Simulation summary

Sc3C2Sb in P63/mmc, neutral Sb vacancy, 36-atom cell
functional: hybrid DFT (HSE06)
remark: doubtful: the average over energy may be far from the value at the Fermi level itself, and can even change the other way
DOS within ~0.4 eV of EF: 0.422 states/eV per atom

SrRuFeGe2 in I-4m2, substitutional Ga on the Ge site (GaGe), dopant: Ga, 25%
functional: DFT (PBEsol)
DOS within ~0.4 eV of EF: 0.744 states/eV per atom
degree of spin polarisation around EF: -41.13 %
cell spin magnetic moment: 3.827 μ_B
largest local magnetic moment (spin contribution): 2.023 μ_B

Sr2Ni4Mg3Zn3 in Cmmm
functional: r²SCAN-L
DOS within ~0.4 eV of EF: 0.521 states/eV per atom

Sr6Sb3O2 in I4/mmm
functional: DFT (PBEsol)
DOS within ~0.4 eV of EF: 0.550 states/eV per atom
Hill shear modulus: 21.23 GPa
aggregate Young's modulus Y (VRH): 54.71 GPa
single-crystal elastic constant C11: 65.30 GPa
single-crystal elastic constant C12: 38.80 GPa
single-crystal elastic constant C13: 25.73 GPa

Mn2Fe4PdNi5 in P2/m, neutral Fe vacancy (next to 2 Fe, 2 Mn and 8 Ni), 24-atom cell
functional: hybrid DFT (HSE06)
DOS within ~0.4 eV of EF: 0.395 states/eV per atom
degree of spin polarisation around EF: -43.17 %
cell spin magnetic moment: 44.17 μ_B
largest local magnetic moment (spin contribution): 3.965 μ_B

ScFe6Ge4 in R-3m
functional: vdW-DF2
remark: not the ground state
DOS within ~0.4 eV of EF: 1.014 states/eV per atom
degree of spin polarisation around EF: -31.27 %
largest local magnetic moment (spin contribution): 1.886 μ_B

Zr5Al3N in P6_3/mcm
functional: GAM
DOS within ~0.4 eV of EF: 0.694 states/eV per atom

TiV5Pd2 in P-4m2
functional: DFT (PBEsol)
DOS within ~0.4 eV of EF: 1.197 states/eV per atom